Computed values

ordered Ta0.5Nb0.5W in P2/m, No. 10 | PBEsol | N(E) within ~0.2 eV of E_F: 0.706 states/eV per atom | average band velocity magnitude at E_F: 5.732 10⁵ m/s | Hill-averaged shear modulus G_H: 82.73 GPa | VRH Young's modulus: 224.1 GPa | isotropically averaged Drude plasma energy: 7.691 eV | ρ × λ (directional average): 6.944 10⁻¹⁶ Ω m²
ordered Hf0.5Ti0.5Te3 in Pm, No. 6 | rev-vdW-DF2 | N(E) within ~0.2 eV of E_F: 0.347 states/eV per atom
TaRhPt2 in P4/mmm | HSE06 | N(E) within ~0.2 eV of E_F: 0.158 states/eV per atom | average band velocity magnitude at E_F: 4.484 10⁵ m/s
NbRh2 in Cmmm, No. 65 | r2SCAN | N(E) within ~0.2 eV of E_F: 0.599 states/eV per atom